- isolated neutral Zr–Nb atom pair, lowest state found, head-on (180° c.m. scattering), c.m. energies: scalar-relativistic LDA (remark: not checked against measurements) distance of closest approach r0 at E = 1000 eV 0.655 Å, distance of closest approach r0 at E = 3000 eV 0.4675 Å
- isolated neutral K–Sc atom pair, lowest state found, head-on (180° c.m. scattering), c.m. energies: scalar-relativistic LDA (remark: not checked against measurements) distance of closest approach r0 at E = 1 eV 2.108 Å, distance of closest approach r0 at E = 3 eV 1.865 Å, distance of closest approach r0 at E = 10 eV 1.570 Å, distance of closest approach r0 at E = 30 eV 1.282 Å, distance of closest approach r0 at E = 100 eV 0.955 Å, distance of closest approach r0 at E = 300 eV 0.718 Å
- an isolated pair of neutral Cr and Co atoms, lowest electronic state found, head-on collision, by centre-of-mass energy: scalar-relativistic Hartree-Fock (remark: not checked against measurements) distance of closest approach r0 at E = 3 eV 1.947 Å, distance of closest approach r0 at E = 10 eV 1.547 Å, distance of closest approach r0 at E = 30 eV 1.188 Å, distance of closest approach r0 at E = 100 eV 0.912 Å, distance of closest approach r0 at E = 300 eV 0.701 Å, distance of closest approach r0 at E = 1000 eV 0.513 Å
- isolated neutral Ga–Ru atom pair, lowest state found, head-on (180° c.m. scattering), c.m. energies: scalar-relativistic CCSD(T) (remark: not checked against measurements) distance of closest approach r0 at E = 1 eV 1.801 Å, distance of closest approach r0 at E = 3 eV 1.711 Å, distance of closest approach r0 at E = 10 eV 1.545 Å, distance of closest approach r0 at E = 30 eV 1.339 Å, distance of closest approach r0 at E = 100 eV 1.079 Å
- isolated neutral Li–Lu atom pair, lowest state found, head-on (180° c.m. scattering), c.m. energies: scalar-relativistic ωB97M-V (remark: not checked against measurements) distance of closest approach r0 at E = 1 eV 1.993 Å, distance of closest approach r0 at E = 3 eV 1.653 Å, distance of closest approach r0 at E = 10 eV 1.298 Å, distance of closest approach r0 at E = 30 eV 1.022 Å, distance of closest approach r0 at E = 100 eV 0.740 Å, distance of closest approach r0 at E = 300 eV 0.526 Å
- isolated neutral Cd–La atom pair, lowest state found, head-on (180° c.m. scattering), c.m. energies: scalar-relativistic r2SCAN (remark: not checked against measurements) distance of closest approach r0 at E = 300 eV 0.989 Å, distance of closest approach r0 at E = 1000 eV 0.731 Å, distance of closest approach r0 at E = 3000 eV 0.529 Å
- an isolated pair of neutral B and C atoms, lowest electronic state found, head-on collision, by centre-of-mass energy: scalar-relativistic CCSD(T) (remark: not checked against measurements; less sure, as one determinant describes the pair poorly) distance of closest approach r0 at E = 30 eV 0.737 Å
- isolated neutral V–In atom pair, lowest state found, head-on (180° c.m. scattering), c.m. energies: scalar-relativistic CCSD(T) (remark: not checked against measurements; less sure, as one determinant describes the pair poorly) distance of closest approach r0 at E = 10 eV 1.679 Å
- isolated neutral Fe–Sr atom pair, lowest state found, head-on (180° c.m. scattering), c.m. energies: scalar-relativistic MP2 (remark: not checked against measurements) distance of closest approach r0 at E = 100 eV 1.003 Å, distance of closest approach r0 at E = 3000 eV 0.4034 Å
- an isolated pair of neutral Br and I atoms, lowest electronic state found, head-on collision, by centre-of-mass energy: scalar-relativistic PBE0 (remark: not checked against measurements) distance of closest approach r0 at E = 1000 eV 0.685 Å, distance of closest approach r0 at E = 3000 eV 0.4805 Å
- isolated neutral Cd–Pt atom pair, lowest state found, head-on (180° c.m. scattering), c.m. energies: scalar-relativistic r2SCAN (remark: not checked against measurements; lacks spin-orbit coupling, which matters here) distance of closest approach r0 at E = 1 eV 2.022 Å, distance of closest approach r0 at E = 3 eV 1.917 Å, distance of closest approach r0 at E = 10 eV 1.735 Å, distance of closest approach r0 at E = 30 eV 1.517 Å, distance of closest approach r0 at E = 100 eV 1.246 Å
- an isolated pair of neutral Sc and W atoms, lowest electronic state found, head-on collision, by centre-of-mass energy: scalar-relativistic MP2 (remark: not checked against measurements; lacks spin-orbit coupling, which matters here; less sure, as one determinant describes the pair poorly; far from CCSD(T), as second order isn't enough) distance of closest approach r0 at E = 1 eV 1.668 Å
- isolated neutral Co–Se atom pair, lowest state found, head-on (180° c.m. scattering), c.m. energies: scalar-relativistic Hartree-Fock (remark: not checked against measurements) distance of closest approach r0 at E = 1 eV 1.880 Å, distance of closest approach r0 at E = 3 eV 1.748 Å, distance of closest approach r0 at E = 10 eV 1.522 Å, distance of closest approach r0 at E = 30 eV 1.280 Å, distance of closest approach r0 at E = 100 eV 1.012 Å, distance of closest approach r0 at E = 300 eV 0.791 Å
- isolated neutral Ne–Pb atom pair, lowest state found, head-on (180° c.m. scattering), c.m. energies: scalar-relativistic LDA (remark: not checked against measurements; lacks spin-orbit coupling, which matters here) distance of closest approach r0 at E = 1 eV 2.022 Å, distance of closest approach r0 at E = 3 eV 1.796 Å, distance of closest approach r0 at E = 10 eV 1.527 Å, distance of closest approach r0 at E = 30 eV 1.280 Å, distance of closest approach r0 at E = 100 eV 1.014 Å
- isolated neutral In–Sb atom pair, lowest state found, head-on (180° c.m. scattering), c.m. energies: scalar-relativistic r2SCAN (remark: not checked against measurements) distance of closest approach r0 at E = 1000 eV 0.728 Å, distance of closest approach r0 at E = 3000 eV 0.526 Å
- an isolated pair of neutral Ni and Zr atoms, lowest electronic state found, head-on collision, by centre-of-mass energy: scalar-relativistic MP2 (remark: not checked against measurements; far from CCSD(T), as second order isn't enough) distance of closest approach r0 at E = 1 eV 1.523 Å, distance of closest approach r0 at E = 3 eV 1.481 Å, distance of closest approach r0 at E = 10 eV 1.376 Å, distance of closest approach r0 at E = 30 eV 1.221 Å